First-principles data

the aqueous cleavage of the Si-N bond of Si(NH2)(OH)2-N(SiH3)2 (a cluster model of silicon nitride) by H2F3⁻ (3 further explicit waters, etchant at 1 mol/L, associative path) was studied in LC-ωPBE-D3(BJ)/SMD//B3LYP-D4 (remark: this method missed its lab check; in ωB97M-V/SMD it lies below a neighboring minimum, so is no barrier from that side), where its free energy of the Si–N bond-breaking transition state TS4 relative to the isolated reactants at 25 °C equals -31.0 kJ/mol.